formula & symmetry & method & remark & result \\
\hline
Cs$_{2}$K$_{3}$CuO$_{2}$Te & P-4m2, no. 115 & PBEsol & - & formation energy per atom -1.06 eV/atom \\
ordered In$_{0.5}$Ga$_{0.5}$Te & P6$_{3}$mc, no. 186 & vdW-DF-cx & doubtful: the gap is so narrow that the bands may be crossed or inverted & computed E$_{g}$ 0.04 eV \\